β-Si3N4(0001) functionalized with NH2 at 6.0/nm² and NH at 6.0/nm², band of the twist of NH2 bonded to Hf and Si (mixed with the wag of NH2 bonded to Hf and Si; 2 modes per cell) at the reacting site before the step N-H* + N-HfCl3* → (N)2HfCl2* + HCl (earlier: HfCl4 binds at N-H and loses Cl as HCl), computational cell 1.5 nm² in area by r2SCAN+rVV10 (remark: such values missed their lab check in r2SCAN+rVV10) -> intensity-weighted mean harmonic frequency 972 cm⁻¹, harmonic freq. (deuterated, H → D) 743 cm⁻¹
dissociation of adsorbed MoF into adsorbed Mo and F on Si-terminated Mo3Si(110) precovered with 14.8 Si per nm², slab area 1.35 × 10⁻¹⁴ cm² per cell by harmonic transition-state theory on optB88-vdW//rev-vdW-DF2 (remark: the same calculation in rev-vdW-DF2 missed its lab check on clean surfaces' barriers; the surface itself rearranges; the layer rearranges into a higher form than its reference, and a lower one may exist; an adsorbed state may be short-lived; the layer has a lower arrangement that the search missed; the barrier may be too high, as the path starts above the reactants' lowest state; the saddle has no imaginary mode on a rigid slab; a lower path, on which other bonds change too, may exist) -> base-10 logarithm of the per-site reverse rate constant in s⁻¹ at 300 °C and unit coverages 4.3
Si (Fd-3m), interstitial Be at the 90° Shockley partial, Burgers vector 1/6⟨112⟩, line along ⟨110⟩, glide plane (111), core structure: glide set, with the single-period reconstruction, one defect per 15.4 Å of line by HSE06 on r2SCAN geometries (remark: the same calculation in r2SCAN missed its lab check; the clean core has a lower form, which was corrected for) -> segregation energy from the bulk (charge state +1) to the dislocation core (charge state 0), Fermi level at mid-gap, sign chosen so that positive means attraction 1.01 eV, E_b to the dislocation (q = +2, E_b > 0 attractive) 0.58 eV, E_b to the dislocation (q = +1, E_b > 0 attractive) 0.73 eV, E_b to the dislocation (q = 0, E_b > 0 attractive) 1.32 eV
gas-phase dissociation Ni(allyl)(hfac)⁻ → Ni(hfac) + allyl⁻, hfac: hexafluoroacetylacetonato by ωB97M-V//ωB97X-D3(BJ) (remark: not checked against measurements) -> dissociation energy D_0 3.31 eV
short-circuited Pt(111)/Hf0.5Zr0.5O2(111)/Pt(111) capacitor with the film in the ferroelectric Pca2_1 phase, 6 cation planes thick, ordered alloy, fcc Pt strained to fit the film, abrupt single-domain model, polarization counted from cubic fluorite, with W in place of all the outermost cations and 1 O added for each outermost cation at its top interface, polarized away from the top interface, at the interface that the polarization points toward by r2SCAN+rVV10 (remark: not checked against measurements; an electrode reconstructed; the film became distorted at an interface) -> d(outermost film cations–first electrode plane) 2.75 Å, corrugation of the electrode plane nearest the film 0.32 Å, areal charge density σ of the nearer electrode half from Bader analysis -1.80 e/nm², ⟨q_Bader⟩ of the film's outermost O atoms -1.23 e, maximum vertical offset Δz of the film's O from its outermost cations (positive toward the electrode) 0.81 Å
cubic Y2O3 (Ia-3), vanadium-for-Y substitution, 6-fold O-coordinated Y site, mean distance 2.28 Å, total magnetic moment 1 μB for q = +3 and 0 μB for q = +2 by HISS -> mass-weighted atomic displacement between the relaxed +3 and +2 charge states 3.22 amu^½ Å, maximum ionic displacement between the +3 and +2 charge states 0.23 Å
intermediate in the aqueous cleavage of the Si-O bond of Si(OH)-O at a corner of the cube Si8O12, whose other corners bear H (a cluster model of SiO2) by water (helped by H3PO4), 3 further explicit waters, etchant at 1 mol/L, associative path; at this point: adduct by ωB97M-V/SMD//B3LYP-D4 -> Si-O Wiberg bond order (bond to the leaving group) 0.50, intrinsic atomic orbital partial charge on the central silicon atom 1.86 e, q_IAO(leaving O) -1.00 e
amorphous Ti38B25N37 with one added In atom, initial guess: largest voids, structure relaxed, mean across sites by r²SCAN (remark: not checked against measurements; a learned potential made the glass) -> solution energy relative to bulk In 2.07 eV
Si-substituted BP (F-43m, P-site dopant fraction 3.12%, dopant concentration 1.3×10²¹ cm⁻³), periodically repeated neutral dopants, lattice constants fixed at the undoped r2SCAN values, no SOC by LAK on r2SCAN geometries (remark: not checked against measurements) -> VBM shift upon doping, with host-core alignment 0.172 eV, remaining spectral weight at the top of the valence band 95 %, projection of the VBM state onto Si 3.7 %, E_C(doped) − E_C(undoped) with the host cores aligned 0.074 eV, retained spectral weight at the conduction band minimum (CBM) 99 %, silicon character of the conduction band edge 0.8 %
bare NiSi (010) substrate (Pnma axes, b < a, c), F atom (in C4F5; bonded to C; F-C 1.40 Å) of reacted hexafluorobutadiene (split into C4F5 (on Ni and Si) and F (on Si)), adsorption density 0.89 nm⁻² by r2SCAN ΔSCF on r2SCAN+rVV10 geometries (remark: not checked against measurements; the thin slab distorts; the surface is metastable, as it has a lower form; other products may be lower) -> E_B(F 1s) plus adsorbate-free surface work function, minus E_B of F bonded to C in gaseous C4F6 (F–C 1.35 Å) -4.02 eV, initial-state part of the F 1s shift (relative to F bonded to C in gaseous C4F6, F-C 1.35 Å, after adding the adsorbate-free surface's work function) -1.46 eV, final-state (screening) part of the F 1s shift (relative to F bonded to C in gaseous C4F6, F-C 1.35 Å, after adding the adsorbate-free surface's work function) -2.56 eV
bare (110)-oriented Cu, band of the antisymmetric deformation of CH3 bonded to Si (mixed with the umbrella of CH3 bonded to N; 6 modes per cell) at the reacting site after the step SiMe3(NMe2) → SiMe3* + NMe2*, computational cell 1.1 nm² in area by rev-vdW-DF2 (remark: such values missed their lab check in r2SCAN+rVV10; the product may have lower forms) -> intensity-weighted mean harmonic frequency 1392 cm⁻¹
gaseous GeCl2(NH2), name: amidodichlorogermanium by binary-encounter-Bethe (BEB) theory on G0W0 levels//ωB97X-D3(BJ) (remark: this method missed its lab check) -> total electron ionization (EI) cross-section maximum 13.1 Å²
the gas-phase protolysis Nb(N(CH3)2)5 + HCl → Nb(N(CH3)2)4Cl + HN(CH3)2 by collision theory for hard spheres 5 Å across (remark: not checked against measurements; no saddle was found, and the real rate may be far lower) -> log10 of the upper-bound bimolecular rate constant in cm³/(molecule·s) at 100 °C (high-pressure limit) -9.4, log10 of the upper-bound bimolecular rate constant in cm³/(molecule·s) at 200 °C (high-pressure limit) -9.4, log10 of the upper-bound bimolecular rate constant in cm³/(molecule·s) at 300 °C (high-pressure limit) -9.3, log10 of the upper-bound bimolecular rate constant in cm³/(molecule·s) at 400 °C (high-pressure limit) -9.3
Ni2Al3 (P-3m1), Ca migration by the vacancy mechanism, on Ni's site, paired with a vacancy of Ni by PBEsol on r2SCAN geometries (remark: the same calculation in r2SCAN missed its lab check; an upper bound) -> extrinsic diffusion activation energy (fixed vacancy concentration) 0.85 eV
SiO2-covered 4H-SiC(11-20), C atom (bonded to 1 C at 1.57 Å and 3 Si at 1.93 to 1.95 Å; 1.7 Å from the defect's centre; 3.9 Å into the 4H-SiC from the interface) at a Si vacancy (charge +1; spin moment 1 μB; 5.3 Å into the 4H-SiC from the interface) in a stack by PBEsol ΔSCF on HSE06 geometries (remark: atoms' shifts narrowly missed their lab check; one small model of the interface; atoms move off their sites) -> initial-state C 1s CLS vs. the mean line of the defect-free 4H-SiC interior 1.22 eV, final-state term of ΔBE(C 1s) vs. avg. BE inside defect-free 4H-SiC -0.08 eV
a-Ga-Zn-O (cation ratio Ga:Zn = 1:2), Zn atom (bonded to 4 O; 3.33 Å from the defect) at interstitial H (charge +1; as a hydroxyl; nearest metals Zn at 2.3 Å, Zn at 2.4 Å, Ga at 2.6 Å, Zn at 2.7 Å and Zn at 3.1 Å) by HSE06 on r2SCAN geometries (remark: such values missed their lab check; a learned potential made the glass; includes a lasting rearrangement of the glass) -> electric quadrupole interaction constant C_Q(⁶⁷Zn) -19.2 MHz
shorted MFM stack of IrAl(110)/o-Hf0.5Zr0.5O2(001) (Pca21)/IrAl(110), 8 cation planes in the ordered alloy film, lattice mismatch taken up by straining the CsCl-type IrAl, sharp-interface monodomain model, polarization relative to the cubic fluorite parent by PBEsol on r2SCAN+rVV10 geometries (remark: not checked against measurements) -> out-of-plane electric field E_z inside the film (negative if antiparallel to P) 1.6 MV/cm
gaseous InMe(NEt2), name: (diethylamido)(methyl)indium by G0W0@ωB97X-D3(BJ)//ωB97X-D3(BJ) (remark: not checked against measurements) -> BE of occupied level 1 (levels counted from the highest, degeneracies grouped) 7.2 eV, BE of occupied level 2 (levels counted from the highest, degeneracies grouped) 7.7 eV, BE of occupied level 3 (levels counted from the highest, degeneracies grouped) 9.5 eV, BE of occupied level 4 (levels counted from the highest, degeneracies grouped) 10.1 eV, BE of occupied level 5 (levels counted from the highest, degeneracies grouped) 11.8 eV, BE of occupied level 6 (levels counted from the highest, degeneracies grouped) 11.9 eV
Hf diffusion along the coincidence interface of Cu(111) with Si-terminated 3C-SiC(111), matched at 13:9 surface cells, rotated by 13.9°, SiC strained by -1.4% and -1.4% by GGA-PBEsol (remark: the same calculation in r2SCAN missed its lab check; an idealized interface) -> energy barrier for migration along [-101] of the pair formed by Hf on a Cu site and a Cu vacancy 1.34 eV, energy barrier for migration along [1-21] of the pair formed by Hf on a Cu site and a Cu vacancy 1.34 eV
Ni2Si (Pnma), Ir diffusion via vacancies, replacing nickel, paired with a nickel vacancy, b the shortest and c the longest axis by r²SCAN -> Q_B(Ir, TS) from Bader charge analysis -1.48 e, m_Ir at the TS 0 μB, saddle-point relaxation volume 2.6 Å^3, d_min(Ir-Si) at the TS 2.28 Å, d_min(Ir-Ni) at the TS 2.57 Å
the reaction Hf(CH3O)(MeCp)(CH3)* → Hf(CH3O)(CH3)* + (MeCp)* on Si-terminated HfSi(210) (axes b < c < a) by RPBE//rev-vdW-DF2 (remark: the barrier may be too low, as DFT didn't follow the whole path; a much lower path may exist) -> activation energy (E_a) relative to the adsorbed reactant state 1.67 eV
amorphous indium gallium zinc oxide with an atomic ratio of In:Ga:Zn = 1:3:2, Zn atom (bonded to 4 O at 1.89 to 1.98 Å), quenched sample no. 6, free of defects by r²SCAN (remark: such values missed their lab check; a learned potential made the glass) -> electric quadrupole interaction constant C_Q(⁶⁷Zn) 22.0 MHz, EFG asymmetry parameter η 0.83
amorphous Ga-Zn oxide (Ga:Zn = 5:1), O atom (neighbours Ga at 1.86 Å (which has 4 O), Ga at 1.90 Å (5 O), Ga at 2.13 Å (5 O), Zn at 2.15 Å (3 O); 3.45 Å from the defect) at an O vacancy (charge 0; the missing O was bonded to 2 Ga and 1 Zn; nearest metals Zn at 1.6 Å, Ga at 1.7 Å, Ga at 1.7 Å, Ga at 3.2 Å and Ga at 3.7 Å) by HSE06 on r2SCAN geometries (remark: such values missed their lab check; a learned potential made the glass) -> ¹⁷O quadrupolar coupling constant C_Q -1.99 MHz, EFG asymmetry parameter η 0.57
zero-bias MIM junction of FE HfO2(001) (Pca2_1) with W(110) on both sides, 8 cation planes thick, bcc W strained to fit the film, abrupt single-domain model, polarization counted from cubic fluorite, with 1/2 O added for each outermost cation at its top interface, polarized away from the top interface by PBEsol on r2SCAN+rVV10 geometries (remark: not checked against measurements) -> out-of-plane electric field E_z inside the film (negative if antiparallel to P) 1.8 MV/cm
gaseous OBr2, name: oxygen dibromide by G0W0@ωB97X-D3(BJ)//ωB97X-D3(BJ) -> BE of occupied level 1 (levels counted from the highest, degeneracies grouped) 10.3 eV, BE of occupied level 2 (levels counted from the highest, degeneracies grouped) 11.2 eV, BE of occupied level 3 (levels counted from the highest, degeneracies grouped) 11.5 eV, BE of occupied level 4 (levels counted from the highest, degeneracies grouped) 11.7 eV, BE of occupied level 5 (levels counted from the highest, degeneracies grouped) 14.8 eV, BE of occupied level 6 (levels counted from the highest, degeneracies grouped) 15.2 eV
etch reaction of GeH(GeH3)2-GeH3 with NH4⁺/HF2⁻ (germanium cluster model, Ge-Ge bond breaking, aqueous), 3 additional explicit water molecules, 1 M preassociated etchant, direct pathway without adduct formation by ωB97M-V/C-PCM//B3LYP-D4 (remark: this method missed its lab check; no saddle was found, so a constrained structure stands in for it) -> Gibbs free energy of the first transition state (Ge-F bond formation and Ge-Ge bond cleavage) relative to the separated reactants at 25 °C 169.3 kJ mol⁻¹
hydroxylated (101) face of α-cristobalite (SiO2) bearing 4.9 Q³ silanols per nm², etch step (*O)3SiF + H2O(g) → (*O)2SiF(OH) + *OH (H2O breaking the Si-O back bond; biaxially strained by +4%), simulation box with 1.76 nm² in-plane area by HSE06-D3(BJ)//r2SCAN+rVV10 with a ωB97M-V cluster correction (remark: r2SCAN+rVV10 missed its lab check on barriers; a higher saddle may lie on the way; the reference surface relaxed to a lower form) -> activation barrier relative to the adsorbed reactants 1.68 eV, transition-state energy minus the sum of the isolated reactant energies 1.00 eV, reverse activation energy 0.89 eV
the aqueous equilibrium [Ga(CH3N5)2(OH)2(H2O)2]⁺ ⇌ [Ga(CH2N5)(CH3N5)(OH)2(H2O)] + H2O + H⁺, ligand, in any protonation state: 5-aminotetrazolate by PBE0-D3(BJ)/SMD//B3LYP-D4 with no outer waters and a literature proton hydration energy (remark: the same calculation in ωB97M-V/SMD missed its lab check; the method's mean absolute error on like measurements is 4.1 log units) -> −log K_a at 25 °C 3.4
the aqueous reaction SiH3(NH2) + H2O → SiH2(OH)(NH2) + H2, undissociated molecules at 1 mol/L in pure water, no explicit solvent by DLPNO-CCSD(T)/CBS//B3LYP-D4 plus ωB97M-V/SMD solvation (remark: checked against only a few measurements) -> G(products) − G(reactants) at 25 °C -80.6 kJ mol⁻¹
interstitial H close to the interface of HfO2 on the Ga-terminated (001) surface of GaAs, 2.5 Å into the GaAs from interface 2, the lower cation-terminated (001) face of GaAs against HfO2, bonded to 1 As at charge +1, bonded to 1 Ga at charge -1 by HISS (remark: one site in one model; a metastable level in HSE06; the same calculation in HSE06 missed its lab check) -> thermodynamic charge-state transition energy (+1/0) from the valence band top of GaAs 1.33 eV
Br-terminated Ge(100)-(2×1) (one Br per dimer atom), etch step (*Ge)2(*GeBr)GeBr + H2O(g) → (*Ge)2(*GeBr)Ge(OH) + HBr(g) (H2O replacing Br), simulation box with 1.28 nm² in-plane area by r2SCAN+rVV10 -> change Δp in the outward component of the cell's electric dipole moment from the starting surface to the activated complex -0.12 e Å, charge q on the reacting Ge at the TS geometry by Hirshfeld partitioning 0.18 e, charge q on the reacting Br at the TS geometry by Hirshfeld partitioning -0.22 e, charge q on the reacting O at the TS geometry by Hirshfeld partitioning -0.20 e, charge q on the reacting H at the TS geometry by Hirshfeld partitioning 0.06 e, change in supercell dipole along the outward surface normal, from the pre-reaction surface to the post-reaction surface free of gaseous products 0.02 e Å
CH3OH* dissociation to CH3O* + H* on PF3/Ir(111) with 2.9 PF3 species/nm², slab area 1.03 × 10⁻¹⁴ cm² per cell by harmonic transition-state theory on r2SCAN+rVV10//rev-vdW-DF2 (remark: the same calculation in rev-vdW-DF2 missed its lab check on clean surfaces' barriers) -> base-10 logarithm of the forward reaction rate constant in s⁻¹ at 200 °C 5.6, base-10 logarithm of the forward reaction rate constant in s⁻¹ at 300 °C 6.7, base-10 logarithm of the forward reaction rate constant in s⁻¹ at 400 °C 7.5, base-10 logarithm of the per-site reverse rate constant in s⁻¹ at 300 °C and unit coverages 7.6